Al4AsSe3 (I4/mmm) | GGA-PBEsol | B0 77 GPa
monoclinic Al2B2AsP3 (Pm, monoclinic) | PET-OMat-S (machine-learned potential) | V/N 16.6 A^3/atom
GaAl4As5 (I-4m2) | PET-OMAD-S (machine-learned potential) | B0 67 GPa
tetragonal Al2PAs (P-4m2, tetragonal), -1.2% [001] uniaxial strain | r2SCANh | calculated band gap 2.05 eV